DFT results

Formula; Symmetry; Method; Result; measured
Mn3Fe2VO8; R3m; r²SCAN+U; heat of formation -1.99 eV per atom; -
Ca₂(BH₄)₃H; Pm; DFT (PBE); net spin moment 0.00 Bohr magnetons per atom; -
RbNbN₂; P4₁2₁2; DFT (PBE); heat of formation -0.80 eV per atom; -
KScSe₂; P3̄m1; r²SCAN+rVV10; net spin moment 0.00 Bohr magnetons per atom; -
costibite CoSbS; Pmn2₁; DFT (r2SCAN); S p contribution to the DOS at the Fermi level 17 %; -
Rh₄PtGa₁₂; Amm2; DFT (r2SCAN); heat of formation -0.48 eV per atom; -
Sc₃Zr₂Sn₃; P6₃/mcm; DFT (r2SCAN); heat of formation -0.68 eV per atom; -
RbOH·2H2O; I4mm; r²SCAN+rVV10, harmonic; "lowest zone-centre optical mode frequency calculated with r2SCAN (negative if imaginary) 100 cm^-1; maximum Γ-point phonon frequency ω_max (r²SCAN, no non-analytic term correction) 3776 cm^-1; lowest wavenumber of the cell-doubling phonons calculated with r2SCAN (negative if imaginary) 43 cm^-1; r²SCAN minimum phonon frequency (negative if imaginary, otherwise set to 0) 0 cm^-1; r²SCAN maximum phonon frequency ω_max 3779 cm^-1; first moment of the normalized r2SCAN phonon density of states 1051 cm^-1"; -
MgAl₃SiN₅; P1; DFT (r2SCAN); "mass density 3.22 g/cm³; E_hull (compound itself excluded from the hull) 15 meV atom⁻¹; energy of cohesion 5.62 eV per atom"; -
K₂MgFeF₆; Immm; r²SCAN+U; "mass density 3.40 g/cm³; E_hull (compound itself excluded from the hull) 3 meV atom⁻¹"; -
VO; Cm; r²SCAN+U; heat of formation -2.07 eV per atom; VO (Fm-3m): formation enthalpy = -418 kJ/mol (298 K)
K₂Se₃; Cmc2₁; DD-r²SCANH with spin-orbit coupling; calculated electronic band gap 1.97 eV; -